Computed values

r2SCAN shifted to the HSE06 gap gives NaLaN₄H₈ (Cc) a RI at 589 nm (7° from the c axis) of 1.71, a 589 nm index of refraction with vibration direction approximately normal to (100) of 1.73 and a refractive index at 589 nm for light polarized along b of 1.74.
HSE06 predicts that CuCsS₃ (C2/c) has a calculated minimum direct energy gap of 2.09 eV and a calculated Eg^SOC of 1.89 eV.
r2SCAN predicts that Sn₂InHf₉ (P4/mmm) has a volume-normalized absorption cross section of a small nanosphere in water (400–700 nm) of 16 μm²/μm³ and a volume-normalized absorption cross section of a small nanosphere in water (700–1350 nm) of 4.1 μm²/μm³.
r2SCAN gives PdRhP (P4/nmm) an avg. Bader charge (Rh) of -0.10 e, an avg. Bader charge (Pd) of 0.05 e and an avg. Bader charge (P) of 0.05 e.